Computed values

According to B2GP-PLYP-D3(BJ)//ωB97X-D3(BJ), dissociative electron capture by La(OH)2 in the gas phase giving La(OH) + OH⁻ (remark: not checked against measurements) has a thermodynamic threshold (T = 0 K) of 3.43 eV.